1. Mg3MnTe4 [Pmn21]: r2SCAN+rVV10 electrons per atom (filled shells, Mn 3d) 5.3, band centre from the valence band top (filled shells, Mn 3d) -2.72 eV, electrons per atom (filled shells, Te 5s) 1.9, band centre from the valence band top (filled shells, Te 5s) -10.22 eV, electrons per atom (filled shells, Te 5p) 5.3, band centre from the valence band top (filled shells, Te 5p) -1.75 eV
2. Au-Zn-Ga compound Au8Zn5Ga [I-4, no. 82]: r²SCAN electrons per atom (filled shells, Au 5d) 9.8, band centre from the Fermi level (filled shells, Au 5d) -4.74 eV, electrons per atom (filled shells, Zn 3d) 10, band centre from the Fermi level (filled shells, Zn 3d) -7.70 eV, electrons per atom (filled shells, Ga 4s) 1.6, band centre from the Fermi level (filled shells, Ga 4s) -6.21 eV